DFT results

When As$_\text{Ge}$ in tetragonal germanium dioxide (in the growth environment that most promotes this defect) is calculated with r²SCAN with HSE06 band edges (remark: further charges may be stable), the formation energy with Fermi level at valence band top (charge +1) is -2.01 eV and the formation energy with Fermi level at valence band top (charge -1) is 5.41 eV. We ran r²SCAN with HSE06 band edges on Sm$_\text{Zn}$ in trirutile zinc tantalate (in the growth environment that most promotes this defect) (remark: further charges may be stable) and found that its formation energy with Fermi level at valence band top (charge +1) is -1.59 eV. When F$_\text{O}$ in monoclinic K$_4$Na$_2$Si$_6$O$_{15}$ [C2/c, No. 15] (8f position, fractional coordinates 0.14, 0.11, 0.62, synthesis conditions most favouring the defect) is calculated with r²SCAN with HSE06 band edges, the formation energy with Fermi level at valence band top (charge +1) is -3.34 eV, the formation energy with Fermi level at valence band top (charge 0) is 1.97 eV and the formation energy with Fermi level at valence band top (charge -1) is 6.64 eV. We ran r²SCAN+rVV10 with HSE06 band edges on a vanadium substitutional on Ge in α-germanium telluride [R3m, No. 160] (in the growth environment that most promotes this defect) and found that its formation energy with Fermi level at valence band top (charge +2) is 1.70 eV, its formation energy with Fermi level at valence band top (charge +1) is 1.04 eV, its formation energy with Fermi level at valence band top (charge 0) is 0.77 eV and its formation energy with Fermi level at valence band top (charge -3) is 3.69 eV. We ran r²SCAN+rVV10 with HSE06 band edges on Bi$_\text{Ac}$ in monoclinic Rb$_3$Ac$_2$BiS$_6$ [C2/m, No. 12] (in the growth environment that most promotes this defect) (remark: further charges may be stable) and found that its formation energy with Fermi level at valence band top (charge 0) is -0.01 eV, its formation energy with Fermi level at valence band top (charge -1) is 3.19 eV, its formation energy with Fermi level at valence band top (charge -2) is 6.21 eV, its formation energy with Fermi level at valence band top (charge -3) is 9.18 eV and its formation energy with Fermi level at valence band top (charge -4) is 11.90 eV. We ran r²SCAN+rVV10 with HSE06 band edges on Mg$_\text{Cd}$ in tetragonal MgCd$_3$Te$_4$ [I-42m, No. 121] (2b site (0, 0, 0.5), under growth conditions most favorable to the defect) and found that its formation energy with Fermi level at valence band top (charge 0) is -0.01 eV. When H$_\text{i}$ in marcasite-type iron diselenide (in the growth environment that most promotes this defect) is calculated with r²SCAN with HSE06 band edges, the formation energy with Fermi level at valence band top (charge +1) is 1.19 eV, the formation energy with Fermi level at valence band top (charge 0) is 2.60 eV and the formation energy with Fermi level at valence band top (charge -1) is 3.41 eV. We ran r²SCAN with HSE06 band edges on N$_\text{Te}$ in ternary skutterudite Co$_2$Ge$_3$Te$_3$ (18f position, fractional coordinates 0.05, 0.6, 0.6, synthesis conditions most favouring the defect) (remark: further charges may be stable) and found that its formation energy with Fermi level at valence band top (charge +3) is 3.79 eV, its formation energy with Fermi level at valence band top (charge +2) is 3.92 eV, its formation energy with Fermi level at valence band top (charge +1) is 4.11 eV, its formation energy with Fermi level at valence band top (charge 0) is 4.17 eV and its formation energy with Fermi level at valence band top (charge -1) is 4.81 eV. When Si$_\text{Al}$ in orthorhombic CuHg$_2$AlTe$_4$ [Pmn2$_1$, No. 31] (in the growth environment that most promotes this defect) is calculated with r²SCAN+rVV10 with HSE06 band edges, the formation energy with Fermi level at valence band top (charge +1) is 0.04 eV, the formation energy with Fermi level at valence band top (charge -1) is 1.81 eV and the formation energy with Fermi level at valence band top (charge -2) is 3.48 eV. We ran r²SCAN with HSE06 band edges on H$_\text{i}$ in alpha-magnesium arsenide (in the growth environment that most promotes this defect) and found that its formation energy with Fermi level at valence band top (charge +1) is 0.48 eV and its formation energy with Fermi level at valence band top (charge -1) is 2.69 eV. When Sb on Sn's site in alpha-SnS [Pnma] (in the growth that favours it most) is calculated with r²SCAN+rVV10 with HSE06 band edges (remark: further charges may be stable), the formation energy with Fermi level at valence band top (charge +1) is -0.23 eV, the formation energy with Fermi level at valence band top (charge 0) is 0.94 eV and the formation energy with Fermi level at valence band top (charge -1) is 2.15 eV. When Mn on La's site in La3AgSiSe7 [P63] (in the growth that favours it most) is calculated with r²SCAN with HSE06 band edges (remark: further charges may be stable), the formation energy with Fermi level at valence band top (charge +5) is 1.69 eV, the formation energy with Fermi level at valence band top (charge +4) is 1.84 eV, the formation energy with Fermi level at valence band top (charge +3) is 1.56 eV, the formation energy with Fermi level at valence band top (charge +2) is 1.54 eV, the formation energy with Fermi level at valence band top (charge +1) is 1.61 eV and the formation energy with Fermi level at valence band top (charge 0) is 1.62 eV.